DFT results

compound	case	method	remark	size of the quadrupole coupling C_Q of ⁶⁷Zn (mean over 27 sites where that is Zn) [MHz]	size of the quadrupole coupling C_Q of ⁶⁷Zn (lowest of 27 sites where that is Zn) [MHz]	size of the quadrupole coupling C_Q of ⁶⁷Zn (highest of 27 sites where that is Zn) [MHz]	scatter (1σ) of the size of the quadrupole coupling C_Q of ⁶⁷Zn (over 27 sites where that is Zn) [MHz]	size of the quadrupole coupling C_Q of ⁶⁷Zn (mean over the 5 sites where it's bonded to 2 O and 1 H) [MHz]	size of the quadrupole coupling C_Q of ⁶⁷Zn (mean over the 15 sites where it's bonded to 3 O) [MHz]
non-crystalline InGaZnO4	metal with a share of the trapped electrons at an O vacancy holding one H (charge -1; with two electrons trapped on metals)	HSE06 on r2SCAN geometries	such values missed their lab check; a learned potential made the glass; some sites may ionize in a larger cell; some sites include a lasting rearrangement of the glass; most sites are probably less stable than at charge +1	22.3	9.6	49.0	10.1	28.7	19.8